DFT results

| compound | space group | system | theory | result |
|---|---|---|---|---|
| AuIn₂ | Fm3̄m | Hg_Au, 1 in 8 | DFT-r2SCAN | lattice parameter a 6.605 Å; mean dopant–neighbour distance over the 8 closest atoms 2.940 Å; per-atom volume change ΔV/V0 1.785 % |
| Fr₃FeF₆ | Fm3̄m | Mg_Fe, 1 in 4 | DFT-r2SCAN | lattice parameter a 9.619 Å; mean dopant–neighbour distance over the 6 closest atoms 1.998 Å; per-atom volume change ΔV/V0 -0.498 % |
| kesterite Cu₂ZnSnSe₄ | I4̄ | Pd_Sn, 1 in 4 | DFT-r2SCAN | lattice parameter a 5.700 Å; length of lattice vector c 11.18 Å; mean dopant–neighbour distance over the 4 closest atoms 2.464 Å; per-atom volume change ΔV/V0 -1.859 % |
| SnGeO₃ | P2₁/c | - | rVV10 | lattice parameter a 6.712 Å; b-axis length 9.050 Å; length of lattice vector c 5.921 Å |